Simulation summary

Crystal & Symmetry & Case & Method & Specific surface energy [J/m²] \\
\hline
CrF3 (11-26) & R-3c & - & r2SCAN+U & 1.12 \\
Pd2Mg2H (221) & Cmce & - & r2SCAN & 1.06 \\
Re2W2ScC4 (0001) & P3m1 & - & r2SCAN & 3.41 \\
Hf3Ta2InGaSi & P21/m & (010) surface & r2SCAN & 2.26 \\
CoFe2Mn2 (11-26) & R3m & - & r2SCAN & 2.22 \\
K2SnTe3 & C2/m & (110) surface & r2SCAN & 0.09 \\
Y3TiPd4Sb4 & P-43m & (210) surface & r2SCAN & 1.12 \\
half-Heusler ScNiSb & F-43m & (110) surface, no spin & r2SCAN & 1.52 \\
CuS2C2N2 (110) & P-1 & - & r2SCAN+rVV10 & 0.24 \\
SnHgAg2Te4 (211) & I-42m & - & r2SCAN+rVV10 & 0.40 \\
Pa3C4 & I-43d & (211) surface & r2SCAN & 0.79 \\
Pd4Hf3P4 (210) & Pm & - & r2SCAN & 1.25 \\